Computed values

[RPBE ΔSCF on r²SCAN+rVV10 geometries] (2×2)-O/Ru(0001) (0.25 ML, hcp hollow), surface Ru atom (bonded to O and 9 Ru, and to S of the adsorbate; 1.1 Å below the adsorbate-free surface's top heavy atom) beside intact adsorbed COS, at a coverage of 0.99/nm² (remark: its lab check passed, but had no case like this; partly dissociated, with a bond stretched by over 18%; at best metastable, as a reacted form is lower): Ru 3d5/2 core-electron binding energy (CEBE) from E_F on a scale anchored to one measured line = 280.15 eV, Ru 3d5/2 CLS relative to the substrate component = 0.16 eV